NiCu4Zn5 in P4/mmm was studied in PBE, where its density of states within about 0.2 eV of the Fermi energy equals 0.336 states/eV per atom.
AlB2-type LuB2 in P6/mmm was studied in LDA, where its density of states within about 0.2 eV of the Fermi energy equals 0.290 states/eV per atom and its average Fermi velocity equals 6.862 10⁵ m/s.
SnMoSTe3 in P3m1 (on the lattice of TiMoSTe3) was studied in PBE, where its density of states within about 0.2 eV of the Fermi energy equals 0.434 states/eV per atom.
Within BLYP, MoW<sub>2</sub>TaC<sub>4</sub> in Amm2, orthorhombic is found to have a density of states within about 0.2 eV of the Fermi energy of 0.382 states/eV per atom.
Within LDA, lanthanum tritelluride in Cmcm, orthorhombic (+2% [010] uniaxial strain) is found to have a density of states within about 0.2 eV of the Fermi energy of 0.234 states/eV per atom, a strain energy per atom of 1.664 meV/atom and a uniaxial tensile stress (negative in compression) of 0.828 GPa.
LiMg2Hg in Fm-3m (on the lattice of LiMg2Tl) was studied in WC, where its density of states within about 0.2 eV of the Fermi energy equals 0.266 states/eV per atom and its average Fermi velocity equals 11.00 10⁵ m/s.
Within PBEsol, PtHfSe<sub>2</sub>Te<sub>2</sub> in P2/m, monoclinic (at p = 6 GPa) is found to have a density of states within about 0.2 eV of the Fermi energy of 0.327 states/eV per atom.
NaCl-type scandium monoselenide (under uniaxial strain of +2.4% in the [111] direction, other dimensions fixed) was studied in PBE, where its density of states within about 0.2 eV of the Fermi energy equals 0.664 states/eV per atom, its average Fermi velocity equals 6.026 10⁵ m/s, its strain energy per atom equals 3.904 meV/atom and its uniaxial tensile stress (negative in compression) equals 2.543 GPa.
Within BLYP, B27 titanium monosilicide (remark: doubtful: the average over energy may be far from the value at the Fermi level itself, and can even change the other way) is found to have a density of states within about 0.2 eV of the Fermi energy of 0.349 states/eV per atom.
ordered PdGe<sub>0.5</sub>Si<sub>0.5</sub> in P4mm, tetragonal (sheared by +0.75% between the [110] and [001] axes) was studied in revTPSS, where its density of states within about 0.2 eV of the Fermi energy equals 0.251 states/eV per atom and its average Fermi velocity equals 7.255 10⁵ m/s.
Al<sub>8</sub>ZrBa in C2/m, monoclinic was studied in TPSS, where its density of states within about 0.2 eV of the Fermi energy equals 0.375 states/eV per atom.
V2H in C2/m (+3% biaxial strain in the (001) plane) was studied in PBE, where its density of states within about 0.2 eV of the Fermi energy equals 0.716 states/eV per atom, its average Fermi velocity equals 3.356 10⁵ m/s, its strain energy per atom equals 13.77 meV/atom and its mean in-plane stress (negative in compression) equals 7.983 GPa.
WNbS<sub>4</sub> in P-6m2, hexagonal (+2% isotropic strain within the (0001) plane) was studied in PBE+D3(BJ), where its density of states within about 0.2 eV of the Fermi energy equals 0.448 states/eV per atom, its strain energy per atom equals 11.30 meV/atom and its mean in-plane stress (negative in compression) equals 5.104 GPa.
Pd3Ag in Cmmm was studied in PBEsol, where its density of states within about 0.2 eV of the Fermi energy equals 1.097 states/eV per atom and its average Fermi velocity equals 3.387 10⁵ m/s.
In experiments on Mg (P63/mmc), the shear modulus is 17.3 GPa (hcp, polycrystal), the Young's modulus is 45 GPa (hcp, 298 K), the C11 is 59.7 GPa (hexagonal, single crystal, 293 K, ultrasonic), the C12 is 26.2 GPa (hcp, single crystal, 298 K) and the C13 is 22 GPa (hexagonal, single crystal). Within PBE, hcp magnesium (starting from hexagonal close packing) is found to have a density of states within about 0.2 eV of the Fermi energy of 0.422 states/eV per atom, a modulus of rigidity (Hill average) of 21.72 GPa, an isotropic Young's modulus in the Voigt–Reuss–Hill (VRH) scheme of 54.56 GPa, an elastic stiffness coefficient c<sub>11</sub> of 64.71 GPa, an elastic stiffness coefficient c<sub>12</sub> of 23.69 GPa and an elastic stiffness coefficient c<sub>13</sub> of 22.01 GPa.
Measurements on Ti (P63/mmc) find a shear modulus of 45 GPa and a Young's modulus of 103 GPa (in compression). Within revPBE, titanium in Fm-3m, cubic is found to have a density of states within about 0.2 eV of the Fermi energy of 1.758 states/eV per atom, an average Fermi velocity of 3.284 10⁵ m/s, a modulus of rigidity (Hill average) of 37.72 GPa, an isotropic Young's modulus in the Voigt–Reuss–Hill (VRH) scheme of 100.8 GPa, an elastic stiffness coefficient c<sub>11</sub> of 128.6 GPa and an elastic stiffness coefficient c<sub>12</sub> of 89.26 GPa.